According to GFN1-xTB (tight binding), ordered Si0.5Sn0.5 (space group P-6m2) ((0001) plane strained biaxially by -0.8%) has an energy relative to the unstrained cell of 1.294 meV/atom and a mean in-plane stress, positive in tension of -0.940 GPa.
According to r²SCAN+rVV10+SOC, Sn3Pt2S8Se2 (space group P3m1) (uniaxial [11-20] strain of -1.5%) has an energy relative to the unstrained cell of 2.147 meV/atom and a uniaxial stress, positive in tension of -2.104 GPa.
At the Stillinger-Weber (force field) level, Zn3S2Se (space group P3m1) (+3% equibiaxial strain in (0001), other strain components zero) shows an energy relative to the unstrained cell of 21.04 meV/atom and a mean in-plane stress, positive in tension of 5.167 GPa.
At the rMS-RPBEl level, ordered Ga0.5Al0.5N (space group P4/mmm) ((100) plane strained biaxially by +1%) shows an energy relative to the unstrained cell of 1.063 meV/atom and a mean in-plane stress, positive in tension of 5.604 GPa.
According to PET-OMAD-S (machine-learned potential), rock-salt titanium(III) nitride (space group Fm-3m) (applied [001]–[110] shear of +2.4%) has an energy relative to the unstrained cell of 2.211 meV/atom and a shear stress of 3.138 GPa.
At the DFT-PBEsol level, lithium niobite (space group P6_3/mmc) (uniaxial [11-20] strain of -3%) shows an energy relative to the unstrained cell of 11.53 meV/atom and a uniaxial stress, positive in tension of -13.34 GPa.
At the DFT (LDA) level, orthorhombic tridymite (silicon(IV) oxide) (space group C222_1) (-3% strain along [001], no Poisson relaxation) shows an energy relative to the unstrained cell of 3.232 meV/atom and a uniaxial stress, positive in tension of -2.011 GPa.
At the GFN1-xTB (tight binding) level, 3C-SiC (space group F-43m) (+1.5% biaxial strain in the (110) plane, other dimensions held) shows an energy relative to the unstrained cell of 7.869 meV/atom and a mean in-plane stress, positive in tension of 7.223 GPa.
According to SevenNet-0 (machine-learned potential), BaRh3B2 (space group P6/mmm) ((0001) plane strained biaxially by -1%) has an energy relative to the unstrained cell of 1.753 meV/atom and a mean in-plane stress, positive in tension of -1.962 GPa.
According to GFN1-xTB (tight binding), SnSi6C (space group P-42m) (+2.4% equibiaxial strain in (001), other strain components zero) has an energy relative to the unstrained cell of 15.20 meV/atom and a mean in-plane stress, positive in tension of 4.877 GPa.
According to DFT-PBEsol, SrAg6F8 (space group R-3) (+3% uniaxial strain along [1-100]) has an energy relative to the unstrained cell of 0.584 meV/atom and a uniaxial stress, positive in tension of 0.404 GPa.
At the PBEsol+D3(BJ) level, ordered AlP0.25As0.75 (space group P-4m2) (+3% equibiaxial strain in (001), other strain components zero) shows an energy relative to the unstrained cell of 20.41 meV/atom and a mean in-plane stress, positive in tension of 4.745 GPa.